Computed values

BaMgGa [#129] by DFT (r2SCAN) → V/N 30.5 A^3/atom
B20-type manganese monogermanide by DFT (r2SCAN) (remark: doubtful) → V/N 13.8 A^3/atom
Nb4HgAlC2 [#38] by DFT-PBEsol → V/N 14.9 A^3/atom
AgAl5Se8 [#111] by DFT-PBEsol → V/N 24.2 A^3/atom
Ti2TaNb3Mo10 [#47] by DFT-PBEsol → V/N 15.8 A^3/atom
Pt4Al5In [#8] by hybrid DFT (HSE06) → V/N 16.6 A^3/atom
Cd2AgInS4 [Cm] by DFT (r2SCAN) → V/N 25.1 A^3/atom
PdPS [Pbcn] by HSE06+D3 → V/N 18.2 A^3/atom
NiAg2Cu2Ir2 [Cm] by hybrid DFT (HSE06) → V/N 13.9 A^3/atom
Sc4HfRu [#123] by PET-OMAD-S (machine-learned potential) → V/N 21.1 A^3/atom
BaRh3Ge2 [#191] by hybrid DFT (HSE06) → V/N 18.1 A^3/atom
MgScPt6 [#123] by HSEsol → V/N 15.0 A^3/atom
TaMoSi [#62] by vdW-DF2 → V/N 16.4 A^3/atom
Au5Ag [#189] by DFT (r2SCAN) → V/N 17.5 A^3/atom
SiBiTe3 [#162] by rev-vdW-DF2 → V/N 33.5 A^3/atom
HfTiSSe3 [Pm] by r2SCAN+D3(BJ) → V/N 22.9 A^3/atom